First-principles data

1. HfTa2W3 [Cmm2]: PBEsol (remark: without LO-TO splitting) maximum zone-center phonon frequency (no LO-TO splitting) 207 1/cm
2. InNiSb [F-43m]: r2SCAN (remark: without LO-TO splitting) maximum zone-center phonon frequency (no LO-TO splitting) 159 1/cm
3. Ag2CdSiSSe3 [Cm, #8], +2% (001) biaxial strain, out-of-plane dimension fixed: SevenNet-0 (machine-learned potential) (remark: without LO-TO splitting) maximum zone-center phonon frequency (no LO-TO splitting) 428 1/cm
4. PbSe2 [I4/mcm, #140], external pressure of 0.5 GPa: SOGGA (remark: without LO-TO splitting) maximum zone-center phonon frequency (no LO-TO splitting) 264 1/cm
5. BaTiAs2 [P63/mmc, #194], (0001) plane strained biaxially by +1.2%: HSE06 (remark: without LO-TO splitting) maximum zone-center phonon frequency (no LO-TO splitting) 264 1/cm
6. MgPt2In [P4/mmm]: PET-OMat-S (machine-learned potential) (remark: without LO-TO splitting) maximum zone-center phonon frequency (no LO-TO splitting) 264 1/cm
7. CuPd2In [Fm-3m]: PET-OMAD-S (machine-learned potential) (remark: without LO-TO splitting) maximum zone-center phonon frequency (no LO-TO splitting) 191 1/cm
8. Cs5H4F [C2/m, #12]: HSE06 (remark: without LO-TO splitting) maximum zone-center phonon frequency (no LO-TO splitting) 653 1/cm
9. Mg2Cd2Hg2TeS5 [C2, #5]: HISS (remark: without LO-TO splitting) maximum zone-center phonon frequency (no LO-TO splitting) 346 1/cm
10. NbTiSi4 [C2/m, #12]: HSE06 (remark: without LO-TO splitting) maximum zone-center phonon frequency (no LO-TO splitting) 350 1/cm
11. AgTlSe [Pnma, #62]: r2SCAN (remark: without LO-TO splitting) maximum zone-center phonon frequency (no LO-TO splitting) 155 1/cm
12. BeCdO2 [I-42d], at 3 GPa: r2SCAN (remark: without LO-TO splitting) maximum zone-center phonon frequency (no LO-TO splitting) 706 1/cm